- a bilayer of MoSSe (Se-Mo-S from the bottom) on MoSSe (S-Mo-Se from the bottom) sliding from AbA BcB to AbA CaC stacking, under a vertical pressure of 2 GPa, sites lettered from the bottom, anions in capitals: r2SCAN+rVV10 (remark: not checked against measurements) lattice const. (fixed to the 1L value) 3.236 Å, lone-MoSSe-layer potential step magnitude on this lattice 0.741 V, change in the potential step ΔV = V(vacuum above) − V(vacuum below) 116.1 mV, switchable P_2D (half the absolute change in vertical dipole per area) 0.514 pC/m, interlayer sliding barrier 24.33 meV per unit cell, areal sliding energy barrier 2.684 meV/Å^2
- bilayer of SnSSe (Se-Sn-S from the bottom) on GaSe sliding from AbbA BcA to AbbA CaB stacking, sites labeled bottom to top, uppercase for anions and lowercase for cations, strained to the same lattice parameter: r2SCAN+rVV10 (remark: not checked against measurements) a 3.744 Å, biaxial lattice strain on GaSe -0.19 %, equibiaxial strain of the SnSSe layer, stacked Se-Sn-S from the bottom 0.21 %, lone-SnSSe-layer potential step magnitude on this lattice 0.302 V, change in the potential step ΔV = V(vacuum above) − V(vacuum below) 44.6 mV, switchable P_2D (half the absolute change in vertical dipole per area) 0.198 pC/m
- 6-layer stack of BN in Ab Bc Ca Ab Ca Bc stacking, stacking listed bottom to top, anions in uppercase: rev-vdW-DF2 (remark: not checked against measurements) lattice const. (fixed to the 1L value) 2.509 Å, electrostatic potential step Δφ across the slab (vacuum above minus below) 141.8 mV, 2D polarization Pz (+z upward, normal to the layers) 1.256 pC/m
- a bilayer of BiTeI (Te-Bi-I from the bottom) sliding from AbC AbC to AbC BcA stacking, sites lettered from the bottom, anions in capitals: rev-vdW-DF2 (remark: not checked against measurements) lattice const. (fixed to the 1L value) 4.354 Å, change in the potential step ΔV = V(vacuum above) − V(vacuum below) 20.1 mV, switchable P_2D (half the absolute change in vertical dipole per area) 0.089 pC/m